r2SCAN+rVV10 run on cluster of 4 Nb atoms on Pt(111), energetically best arrangement flat on the substrate (remark: the program warned about an electronic state) finished: d_min(Nb-Nb) in the cluster = 2.64 Å, d_min to surface Pt = 2.45 Å, cluster net charge from Bader analysis = 3.24 e, net spin magnetisation of the cluster by Hirshfeld partitioning = 0.2 μ_B, cluster–support adhesion energy, E_adh (gas-phase cluster fixed in the adsorbed geometry as reference, positive for binding) = 17.15 eV